Simulation summary

Task: estimate the PBEsol on r2SCAN geometries result for interstitially incorporated La in amorphous SiO2 (charge q = +1, average of all cells) (remark: the same calculation in r2SCAN missed its lab check; a learned potential made the glass; a lower path may be missing; a saddle is unconfirmed; an electronic state is unsure).
Answer: barrier to migrate 10 Å from its lowest site 2.68 eV

Q: What does HSE06 on r2SCAN geometries give for interstitially incorporated Zn in amorphous SiO2 (charge q = 0, average of all cells) (remark: not checked against measurements; a learned potential made the glass)?
A: The barrier to migrate 10 Å from its lowest site is 1.22 eV.